Simulation summary

Q: What does B3LYP-D4/C-PCM with 12 explicit outer waters give for aqueous [Au(C2O4)2]⁻ (square planar, singlet, ligand bound by 4 carboxyl O; ligand, in any protonation state: oxalate)?
A: The Au–O(ligand carboxyl) bond distance (mean) is 2.006 angstrom, the number of hydrogen bonds donated to outer-sphere water molecules is 0.00 and the total number of HBs accepted from the outer solvating waters is 5.